First-principles data

When an ultrathin sheet of niobium selenide (Nb2Se3) in #156 (2 layers) is calculated with HSE06+D3(BJ), the density of states within about 0.2 eV of the Fermi level is 0.362 states/eV per atom.